Simulation summary

1. Ti on an outer site of S in free-standing monolayer TiS3: rev-vdW-DF2 (remark: such values missed their lab check) (+2/+1) defect level above the top of the valence band -0.57 eV, (+2/+1) defect level below the bottom of the conduction band 0.86 eV, defect level ε(+2/+1) with respect to the vacuum level -6.15 eV, (+1/0) defect level above the top of the valence band 0.07 eV, (+1/0) defect level below the bottom of the conduction band 0.22 eV, defect level ε(+1/0) with respect to the vacuum level -5.50 eV
2. gas-phase dissociative ionization e⁻ + tfac → CH3C(O)CHCO⁺ + CF3 + 2 e⁻, parent molecule: the neutral radical of the trifluoroacetylacetonato ligand: B2GP-PLYP-D3(BJ)//ωB97X-D3(BJ) (remark: not checked against measurements) 0 K thermochemical limit for the reaction 10.52 eV
3. amorphous In-Zn oxide (In:Zn = 1:1), O atom (of a hydroxyl; neighbours Zn at 1.96 Å (which has 4 O), Zn at 2.03 Å (5 O), Zn at 2.07 Å (5 O); H at 1.017 Å; 1.02 Å from the defect) at interstitial H (charge +1; as a hydroxyl; nearest metals Zn at 2.2 Å, Zn at 2.4 Å, Zn at 2.5 Å, In at 2.6 Å and In at 2.7 Å): r2SCAN (remark: such values missed their lab check; a learned potential made the glass; includes a lasting rearrangement of the glass) NQCC C_Q for ¹⁷O -2.71 MHz, EFG tensor asymmetry 0.65
4. the sublimation 1/2 Cu2(C5H10NSe2)4(s) → CuC10H20N2Se4(g) (C5H10NSe2 has SMILES CCN(CC)C(=[Se])[Se-]), molecular crystal, space group P21/c, 2 formula units per primitive cell: rev-vdW-DF2 (remark: this method missed its lab check on differences between like compounds; this functional's sublimation energies depend on the pseudopotentials) electronic sublimation energy (no vibrational corrections) 175.6 kJ/mol, ΔH_sub(298 K) estimated as ΔE_static − 2RT 170.7 kJ/mol